At the r²SCAN+rVV10 shifted to the HSE06 gap level, Cl1 I1 O1 U1 [R3m] shows an index of refraction at 589 nm for light polarized perpendicular to the c-axis of 2.83 and a n (E ∥ c, λ = 589 nm) of 2.40.